Formula  Space group  Case  Method  Adsorption energy of H by r2SCAN [eV]  Adsorption energy of OOH by r2SCAN [eV]  Adsorption energy of H less that of OOH by r2SCAN [eV]
monoclinic Ti$_3$Mo$_3$Te$_2$Se$_5$S$_5$(001)  Cm, No. 8  slab: large  r2SCAN  0.32  5.07  -4.75